First-principles data

crystal	system	method	remark	result
F-for-O substitution in amorphous Ga-Zn oxide with 1 Ga to every 1 Zn	averaged across sites	r2SCAN	a learned potential made the glass; not checked against measurements; a lower hop is often missed; one hop doesn't show how mobile it is	minimum F jump barrier, charge state +1 1.51 eV
interstitial O in non-crystalline In-Zn oxide of metal ratio In:Zn = 5:1	averaged across sites	HSE06 (relaxed in HSE06)	a learned potential made the glass; not checked against measurements; it may sooner change its charge at most sites; a lower hop is often missed	lowest single-hop barrier (charge -2, the spare oxide ion moves on) 0.86 eV; lowest single-hop barrier (charge 0, the O-O bond passes to another pair of O) 1.52 eV
interstitial H in amorphous In-Si oxide (In:Si = 14:1)	mean over sites	HSE06	a learned potential made the glass; not checked against measurements; in r2SCAN it would probably ionise first at some sites	lowest single-jump barrier, M–H → M′–H, charge -1 0.82 eV
single H substituting for one O in amorphous Sn–Zn oxide of composition Sn:Zn = 1:2	averaged across sites	HSE06 (relaxed in HSE06)	a learned potential made the glass; not checked against measurements	lowest single-hop barrier from metal-bound H to hydroxyl, charge state +1 1.01 eV; lowest single-jump barrier, M–H → M′–H, charge +1 1.77 eV
interstitial O in amorphous In-Zn oxide (In:Zn = 2:1)	mean over 4 sites with 2 In + 2 Zn around the defect's anion	HSE06	a learned potential made the glass; not checked against measurements; it may sooner change its charge at most sites; a lower hop is often missed	lowest single-hop barrier (charge -2, the spare oxide ion moves on) 0.90 eV
interstitial O in amorphous Ga-Zn oxide (Ga:Zn = 1:2)	mean over sites	HSE06 (relaxed in HSE06)	a learned potential made the glass; not checked against measurements; it may sooner change its charge at some sites; a lower hop is often missed	lowest single-hop barrier (charge -2, the spare oxide ion moves on) 0.84 eV
interstitial O in non-crystalline In-Zn oxide of metal ratio In:Zn = 1:2	averaged across sites	HSE06	a learned potential made the glass; not checked against measurements; it may sooner change its charge at some sites; a lower hop is often missed	lowest single-hop barrier (charge -2, the spare oxide ion moves on) 0.81 eV
interstitial H in amorphous In-Ga oxide (In:Ga = 1:1)	mean over 3 sites with 1 In around the site	HSE06	a learned potential made the glass; not checked against measurements; in r2SCAN it would probably ionise first at some sites	lowest single-jump barrier, M–H → M′–H, charge -1 0.83 eV
single H substituting for one O in amorphous In–W oxide of composition In:W = 14:1	averaged across sites	HSE06	a learned potential made the glass; not checked against measurements; only 4 of 12 sites gave a value; in r2SCAN it would probably ionise first at some sites	lowest single-hop barrier (charge +1, the O about the H rearrange) 0.49 eV